DFT results

* Li$_{2}$SrGa$_{2}$ (space group I4/mmm): GGA-PBE elastic tensor component C$_{33}$ 59.13 GPa, elastic tensor component C$_{44}$ 11.86 GPa
* KSbO$_{3}$ (space group R$\bar{3}$): GGA-PBE elastic tensor component C$_{33}$ 75.65 GPa, elastic tensor component C$_{44}$ 20.43 GPa, ν$_{H}$ 0.285, aggregate compressional wave velocity V$_{P}$ 4.925 km s⁻¹, transverse sound velocity v$_{t}$ of the polycrystalline aggregate 2.699 km s⁻¹, Debye characteristic temperature from elastic data 354.7 K
* Al$_{2}$PAs (space group P$\bar{4}$m2): GGA-PBEsol elastic tensor component C$_{33}$ 117.3 GPa, elastic tensor component C$_{44}$ 55.13 GPa, ν$_{H}$ 0.273, H$_{V}$ (empirical estimate) 6.426 GPa, aggregate compressional wave velocity V$_{P}$ 6.657 km s⁻¹, transverse sound velocity v$_{t}$ of the polycrystalline aggregate 3.723 km s⁻¹
* ScCu$_{2}$AlO$_{4}$ (space group P$\bar{3}$m1): GGA-PBE elastic tensor component C$_{33}$ 434.1 GPa, elastic tensor component C$_{44}$ 28.42 GPa, ν$_{H}$ 0.331, aggregate compressional wave velocity V$_{P}$ 6.875 km s⁻¹, transverse sound velocity v$_{t}$ of the polycrystalline aggregate 3.454 km s⁻¹, Debye characteristic temperature from elastic data 508.8 K